Simulation summary

Within HSE06 hybrid DFT, Sr3Ag2Sc2O5S2 (No. 139) is found to have a calculated E_g^dir of 2.52 eV and a calculated band-gap energy (incl. SOC) of 2.51 eV.
CsPtH2F8 (No. 2) was studied in HSE06 hybrid DFT, where its calculated E_g^dir equals 1.78 eV.
Within HSE06 hybrid DFT, KLiSeCl6 (P312) is found to have a calculated E_g^dir of 3.85 eV, a calculated band-gap energy (incl. SOC) of 3.68 eV and a calculated minimum direct band gap with spin-orbit coupling of 3.70 eV.
Rb2Tl3PuO6 (C2/m) was studied in HSE06 hybrid DFT, where its calculated E_g^dir equals 2.09 eV.
Within HSE06 hybrid DFT, MgP8N14 (No. 63) is found to have a calculated E_g^dir of 5.35 eV and a calculated band-gap energy (incl. SOC) of 5.30 eV.
Within HSE06 hybrid DFT, Cs2PbTa2O7 (Imm2) is found to have a calculated E_g^dir of 4.77 eV, a calculated band-gap energy (incl. SOC) of 4.06 eV and a calculated minimum direct band gap with spin-orbit coupling of 4.66 eV.
Within GW (G0W0 from r²SCAN), BiSiSe3 (No. 148) is found to have a calculated E_g^dir of 1.60 eV, a VBM quasiparticle weight Z of 0.76, a renormalisation factor Z at the conduction-band minimum of 0.78, a calculated band-gap energy (incl. SOC) of 1.07 eV and a calculated minimum direct band gap with spin-orbit coupling of 1.07 eV.
Within r2SCAN meta-GGA, ordered K1.5Na0.5PbO3 (No. 12) is found to have a calculated E_g^dir of 2.01 eV and a calculated band-gap energy (incl. SOC) of 1.91 eV.
Within HSE06 hybrid DFT, K6TeO6 (No. 148) is found to have a calculated E_g^dir of 3.38 eV, a calculated band-gap energy (incl. SOC) of 3.36 eV and a calculated minimum direct band gap with spin-orbit coupling of 3.37 eV.
Within HSE06 hybrid DFT, KIn2I3 (No. 139) is found to have a calculated E_g^dir of 2.10 eV, a calculated band-gap energy (incl. SOC) of 2.01 eV and a calculated minimum direct band gap with spin-orbit coupling of 2.03 eV.
Na6O(SO4)2 (No. 225) was studied in HSE06 hybrid DFT, where its calculated E_g^dir equals 4.72 eV and its calculated band-gap energy (incl. SOC) equals 4.69 eV.
Within HSE06 hybrid DFT, Cu2C2N3H2Cl2 (No. 74) is found to have a calculated E_g^dir of 1.40 eV.
Tl2TeO2F4 (No. 12) was studied in HSE06 hybrid DFT, where its calculated E_g^dir equals 4.38 eV, its calculated band-gap energy (incl. SOC) equals 4.02 eV and its calculated minimum direct band gap with spin-orbit coupling equals 4.30 eV.
Within HSE06 hybrid DFT, TlYOSe (P4/nmm) is found to have a calculated E_g^dir of 1.62 eV, a calculated band-gap energy (incl. SOC) of 1.01 eV and a calculated minimum direct band gap with spin-orbit coupling of 1.48 eV.
Li3AtCl2 (No. 44) was studied in HSE06 hybrid DFT, where its calculated E_g^dir equals 4.26 eV, its calculated band-gap energy (incl. SOC) equals 3.73 eV and its calculated minimum direct band gap with spin-orbit coupling equals 3.73 eV.
CrOF (No. 59) was studied in HSE06 hybrid DFT, where its calculated E_g^dir equals 4.08 eV.